Calculated properties

UPdSn (#191) / GGA-PBEsol / min. optical phonon freq. at Γ (imag. as negative) 73.77 cm-1
SrAu3Al2 (#191) / SevenNet-0 (machine-learned potential) / min. optical phonon freq. at Γ (imag. as negative) 22.57 cm-1
Ag9Li (Pmmm) / GFN1-xTB (tight binding) / min. optical phonon freq. at Γ (imag. as negative) 23.35 cm-1
SrAl2O4 (P21/m) / SevenNet-l3i5+D3(BJ) (machine-learned potential) / min. optical phonon freq. at Γ (imag. as negative) 118.3 cm-1
ordered W0.5Mo0.5S1.5Se0.5, nanosheet, uniaxial strain of -1% in the sheet plane, transverse to the shortest primitive vector / HSE / min. optical phonon freq. at Γ (imag. as negative) 132.2 cm-1
Ru3Ge (Pm-3m) / SevenNet-l3i5 (machine-learned potential) / min. optical phonon freq. at Γ (imag. as negative) 74.80 cm-1
KBa2O6Cl (#166) / MACE-MPA-0 (machine-learned potential) / min. optical phonon freq. at Γ (imag. as negative) -207.2 cm-1
strontium nitride chloride (#166) / PET-OMat-S (machine-learned potential) / min. optical phonon freq. at Γ (imag. as negative) 101.3 cm-1
CoPt3 (#139) / GGA-PBEsol / min. optical phonon freq. at Γ (imag. as negative) 108.3 cm-1
YInOS2 (#129) / MACE-MPA-0 (machine-learned potential) / min. optical phonon freq. at Γ (imag. as negative) 26.38 cm-1
In2Al4N3Sb3 (#156) / PET-OMat-S (machine-learned potential) / min. optical phonon freq. at Γ (imag. as negative) -26.98 cm-1
ordered Mg0.5Cd0.5PbO2 (#25) / SevenNet-0+D3(BJ) (machine-learned potential) (remark: doubtful: it relaxed to a cell whose proportions differ from the given one's by over 8%) / min. optical phonon freq. at Γ (imag. as negative) 53.41 cm-1
plutonium(III) oxysulfide (#164) / MACE-MPA-0 (machine-learned potential) / min. optical phonon freq. at Γ (imag. as negative) 71.98 cm-1
arsenic triselenide, nanosheet, -1.2% in-plane biaxial strain / r²SCAN / min. optical phonon freq. at Γ (imag. as negative) 29.66 cm-1
ordered Mg0.5Hg0.5S0.75Se0.25 (#35) / MACE-MPA-0 (machine-learned potential) / min. optical phonon freq. at Γ (imag. as negative) 18.83 cm-1
ordered Zn0.5Cd0.5Se0.5Te0.5 (#156) / GGA-PBEsol / min. optical phonon freq. at Γ (imag. as negative) 38.34 cm-1
RuNiAg2Al6 (#38) / PET-OMat-S (machine-learned potential) / min. optical phonon freq. at Γ (imag. as negative) -73.17 cm-1
Sc6O (#162) / GGA-PBEsol / min. optical phonon freq. at Γ (imag. as negative) 153.0 cm-1
Mg3CoO4 (Cmmm) / GGA-PBEsol / min. optical phonon freq. at Γ (imag. as negative) 202.6 cm-1
Pd5Ni4 (#71) / SevenNet-0 (machine-learned potential) / min. optical phonon freq. at Γ (imag. as negative) 39.50 cm-1
CrFe3S6 (#148) / MACE-MPA-0 (machine-learned potential) / min. optical phonon freq. at Γ (imag. as negative) 61.11 cm-1
Sc4AuCu2Ga (#166) / MACE-MPA-0 (machine-learned potential) / min. optical phonon freq. at Γ (imag. as negative) 51.23 cm-1
TiV2Mo (Fm-3m) / MACE-MPA-0 (machine-learned potential) / min. optical phonon freq. at Γ (imag. as negative) 190.0 cm-1
C2H6N4Se2 (P21/c), at 4.5 GPa / r²SCAN+D3(BJ) / min. optical phonon freq. at Γ (imag. as negative) 64.75 cm-1
Nb2Sn (P63/mmc) / GGA-PBEsol / min. optical phonon freq. at Γ (imag. as negative) -87.60 cm-1
ZrB12 (Fm-3m) / SevenNet-0 (machine-learned potential) / min. optical phonon freq. at Γ (imag. as negative) 73.68 cm-1
Li3CuCl4 (#160) / GGA-PBEsol / min. optical phonon freq. at Γ (imag. as negative) 30.36 cm-1 / orientationally averaged electronic relative permittivity ε_r,∞ 3.054 / static refractive index n(0) averaged over directions 1.748
LiHfIrSn (#216) / r²SCAN / min. optical phonon freq. at Γ (imag. as negative) 148.0 cm-1
V3Fe4Ga (#47) / r²SCAN (remark: doubtful) / min. optical phonon freq. at Γ (imag. as negative) 87.75 cm-1
C16H8N2 (#2), pressure: 3 GPa / r²SCAN+D3(BJ) / min. optical phonon freq. at Γ (imag. as negative) 83.04 cm-1
Co5Fe3 (Cmmm) / MACE-MPA-0 (machine-learned potential) / min. optical phonon freq. at Γ (imag. as negative) 125.4 cm-1
ordered MnAl0.5In0.5 (#123) / HSE / min. optical phonon freq. at Γ (imag. as negative) 127.0 cm-1